Q: What does r²SCAN give for monoclinic Ba2CCl2N2 in C2/m?
A: The modulus of rigidity is 13 GPa and the elastic modulus is 34 GPa.

Task: estimate the PBEsol+DMFT at 600 K with a fixed double counting result for Fe8Al3 in R-3m.
Answer: share of the density of states projected onto magnetic ions at the poorer gap edge in dynamical mean-field theory (0 if there is no gap or a wide band sets it) 0.00 % and average long-lived magnetic moment of the Fe atoms from DMFT 1.54 Bohr magnetons

Q: What does a calculation of effective masses (r2SCAN on HSE06+D3's structure, without spin-orbit coupling) give for rhombohedral GeScSe3 in R-3 (remark: or more)?
A: The largest principal value of the conduction-band effective mass tensor is 50 m0.

Q: What does r²SCAN give for quadruple perovskite BiCu3Mn4O12?
A: The maximum magnetic moment on an individual atom is 2.73 Bohr magnetons, the saturation magnetic polarisation J_s is 0.60 T and the absolute spin polarisation at the Fermi level is 100 %.

Q: What does r2SCAN+U+rVV10 give for NiGeO3 in R-3?
A: The net spin moment is 0.0 Bohr magnetons per atom.

Q: What does r²SCAN give for the (0001) surface of MnPd3O8 in R-3m?
A: The E_surf is 1.6 J/m².

Task: estimate the PBEsol+DMFT at 600 K with a fixed double counting result for L12 Fe3Ga in Pm-3m.
Answer: share of the density of states projected onto magnetic ions at the poorer gap edge in dynamical mean-field theory (0 if there is no gap or a wide band sets it) 0.00 % and average long-lived magnetic moment of the Fe atoms from DMFT 1.75 Bohr magnetons

Q: What does the relaxation of a second structure type (r2SCAN) give for CaF2-type nickel disilicide?
A: The computed Kohn–Sham gap change on transformation to the rutile phase is 0.00 eV and the (V_rutile − V_initial)/V_initial is 16.6 %.

Q: What does r2SCAN+rVV10 give for SbSeBr in Pnma?
A: The D_calc is 5.35 g/cc, the E_hull (compound itself excluded from the hull) is -39 meV atom⁻¹ and the cohesive energy is 2.80 eV atom⁻¹.
In experiments on SbSeBr (Pnma), the density is 5.57 g/cm³ (298 K, X-ray).

Task: estimate the HSE06 result for tetragonal P4SiSnZn2 in I-4.
Answer: E_f -0.3 eV atom⁻¹

Q: What does HSEsol give for tetragonal Ga2SiTe in I-42d?
A: The computed band gap is 1.3 eV.

Q: What does spin-polarised G0W0 from HSE06 (with r2SCAN+U's spin-orbit coupling added) give for orthorhombic O4PtV in Cmmm (start: HSE06)?
A: The E_g (HSE06+G0W0+SOC) is 1.43 eV, the CBM spin splitting (G0W0+SOC, HSE06 starting point) is 0.00 eV and the onset of unoccupied d states measured from E_C (G0W0+SOC, HSE06 starting point) is 0.00 eV.